When LaPdAg (Pnma, no. 62) is calculated with DFT-r2SCAN, the ΔEf is -0.64 eV per atom.
We ran DFT-r2SCAN on Ti4Ru5Ga (P4/mmm) and found that its free-carrier plasma energy without interband screening is 4.09 eV, its minimum unscreened plasma energy over polarizations is 2.87 eV, its ħω of the lowest plasmon is 11.95 eV, its solar absorptance at zero transmittance is 44 %, its T_vis of a 10 nm film is 11 % and its energy width ΔE of the hyperbolic window is 0.00 eV.
We ran r2SCAN+rVV10 on LaMgInSe3 (Cmcm, no. 63) and found that its mh* along a is 0.41 mₑ, its mh* along c is 0.75 mₑ and its effective mass of holes in the b direction is 1.7 mₑ.
When HfAu8Zn2 (C2/m, no. 12) is calculated with DFT-r2SCAN, the average QTAIM atomic volume of Hf is 12.5 Å^3, the average QTAIM atomic volume of Au is 19.0 Å^3 and the average QTAIM atomic volume of Zn is 11.5 Å^3.
We ran DFT-r2SCAN on AgCrTiSe4 (Ima2, no. 46) and found that its 4p-projected electron count per Se site in the occupied bands is 4.7 and its occupied Se 4p band centre relative to the VBM is -3.20 eV.
We ran DFT-r2SCAN on Rh4Pt4Sb (I4/mmm, no. 139) and found that its worst-axis resistivity scaling figure of merit ρ0 × λ is 7.28 ×10⁻¹⁶ Ω m².
We ran r2SCAN+rVV10 on BaCaMgBi2 (Cmc21, no. 36) and found that its electron DOS effective mass is 0.41 mₑ, its effective DOS Nc (T = 300 K) is 6.7e+18 cm^-3, its CB1–CB2 separation is 1.11 eV, its effective hole mass is 0.24 mₑ, its hole DOS mass mdh is 0.34 mₑ and its effective density of states in the valence band at room temperature is 5e+18 cm^-3.
We ran r2SCAN+rVV10 on La4GeP2S (P2/m, no. 10) and found that its average QTAIM atomic volume of La is 22.9 Å^3, its average QTAIM atomic volume of Ge is 35.3 Å^3, its average QTAIM atomic volume of P is 32.6 Å^3 and its average QTAIM atomic volume of S is 30.5 Å^3.
We ran r2SCAN+U+rVV10 on TlNiCoCl6 (P312, no. 149) and found that its electron effective mass m* is 4.60 mₑ.
When Rh2ZrAl (P4/mmm, no. 123) is calculated with DFT-r2SCAN, the interband imaginary permittivity ε″ at 3 eV is 13 and the interband imaginary permittivity ε″ at 5 eV is 11.
We ran r2SCAN+rVV10 on Ag2ScTe3 (C2/m, no. 12) and found that its mean atomic volume is 27.4 A^3/atom.
When Cs2MgBe2S4 (C2/m, no. 12) is calculated with DFT-r2SCAN, the electron effective mass m* is 0.74 mₑ.
We ran DFT-r2SCAN on Hf2Zr3Cu3 (Immm, no. 71) and found that its average QTAIM atomic volume of Hf is 20.8 Å^3, its average QTAIM atomic volume of Zr is 16.6 Å^3 and its average QTAIM atomic volume of Cu is 19.2 Å^3.
We ran DFT-r2SCAN on ScGa2Sn (P4/mmm, no. 123) and found that its colour parameter L* is 87, its CIELAB a* is -2, its CIE b* is 6 and its chroma in the CIE L*a*b* colour space is 6.
We ran DFT-r2SCAN on Li2CdGe (Fm-3m, no. 225) and found that its nearest-neighbour Li–Cd distance is 2.76 Å and its nearest-neighbour Li–Ge distance is 2.76 Å.
When Li3CaCrN3 (R-3, no. 148) is calculated with r2SCAN shifted to the HSE06 gap, the refractive index n (λ → ∞) is 2.60, the clamped-ion dielectric permittivity ε(∞) is 6.76, the real refractive index (589 nm) is 3.35, the birefringence in the long-wavelength limit is 0.264, the birefringence (λ = 589 nm) is 1.825 and the absorption threshold for vertical transitions at α = 1 μm⁻¹ is 1.90 eV.